ordered Sn0.5Ge0.5S2 in P2/m, #10 | PET-OMat-S+D3(BJ) (machine-learned potential) | formation energy per atom -0.4 eV per atom